Simulation summary

## Au3ScO6 in P-1, substitutional Zr impurity at the Sc site, at the chemical potentials of the host's decomposition phases
r²SCAN with HSE06 band edges results
remark: further charges may be stable
formation energy E_f of the defect with charge +1 for a Fermi level at the top of the valence band: -0.53 eV

## YSc2Te4(001) in C2/m, outermost layer Te, subsurface Y
r²SCAN+rVV10 results
work function: 4.15 eV

## zinc-blende CdTe in F-43m, In on Cd's site next to a vacancy of Cd
r2SCAN results
complex binding energy (In_Cd^• + V_Cd′′ ⇌ (In_Cd-V_Cd)′, positive means attraction): 0.63 eV

## monoclinic Ni4B3, Cu in dilute solid solution
r2SCAN results
remark: it replaces Ni
solution energy E_sol at solute saturation: 0.35 eV
misfit volume ΔV: 1.1 Å³ per solute atom

## LaIn2 in Imma, (101) surface, ending in 2 In over La
r2SCAN results
outward displacement of the outermost In atoms relative to the slab centre: 0.00 Å

## C7H8O2S in P21/c, neutral H monovacancy, lattice site 4e, (x, y, z) = (0.14, 0.16, 0.13), at the H-rich chemical potential
r²SCAN+rVV10 results
ΔEf: 2.27 eV

## Cd2Sn2AsP3 in C2, interstitial H
HSE06 results
donor level (+1/0) above Ev: 0.97 eV
donor ionization energy (+1/0): 0.00 eV

## ZrRh2Pt(111) in P4/mmm, outermost layer ZrRh2Pt, subsurface ZrRh2Pt
r2SCAN results
work function: 4.66 eV

## Nb2O2(SO4)3 in Pna21, interstitial Cu
r²SCAN with HSE06 band edges results
remark: further charges may be stable
zero-phonon line energy E_ZPL for capture of an electron by the defect with charge +2: 2.39 eV
Franck-Condon shift dFC for capture of an electron by a center of charge +2: 0.97 eV
mean phonon energy Eph for capture of an electron by the +2 charge state: 62 meV
classical activation energy for non-radiative electron capture by a centre of charge +2: 0.51 eV
PL band maximum ħω_max for radiative capture of a CBM electron in charge state +2: 1.41 eV
emission FWHM at 300 K for electron capture in charge state +2: 0.63 eV

## SiO2 (silica) in I-42d, substitutional N impurity at the O site
r²SCAN with HSE06 band edges results
ZPL position for hole capture by a center of charge -1: 4.00 eV
E_rel (h⁺ capture at q = -1): 1.29 eV
average vibrational quantum for hole capture by a center of charge -1: 102 meV
Huang–Rhys factor (lower bound) for hole capture in the -1 charge state: 12.6
classical barrier for nonradiative hole capture in charge state -1: 1.43 eV
emission peak energy for radiative hole capture in charge state -1: 2.71 eV

## diamond-cubic silicon, migration of the Ga_Si–V_Si pair, net charge 0, unpaired electrons: 1
r2SCAN results
remark: this method missed its lab check
energy barrier for migration in three dimensions: 1.36 eV

## NiO (nickel oxide) in Fm-3m, (110) face, outermost layer NiO, subsurface NiO
r²SCAN+U results
surface energy σ: 2.26 J m-2

## ZrS (zirconium monosulfide) in I41md, (103) face, outermost layer S, subsurface ZrS, from the bulk band edges
HSE06 results
IP: 3.84 eV

## K3Ta2S11 in C2/c, (001) surface, ending in S (out of KS2) over KS (out of KS2) and K
r²SCAN+rVV10 results
calculated electronic band gap of the surface: 1.90 eV

## Ge0.867Cd0.133Te in R3m, random-alloy phase
r²SCAN+rVV10 results
remark: The semilocal gap was 0.05 eV narrower at other k-points than at the end members' valleys, so the gap is too wide by about that
volume per atom: 27.3 Å3/atom

## Sr2Zr7O16 in R-3, Zr monovacancy, on the 18f position with (x, y, z) = (0.0, 0.37, 0.89)
r²SCAN with HSE06 band edges results
unpaired-spin count for q = +3: 1
unpaired-spin count for q = +2: 0.00
unpaired-spin count for q = +1: 1
unpaired-spin count for q = 0: 2
unpaired-spin count for q = -1: 1
unpaired-spin count for q = -2: 0.00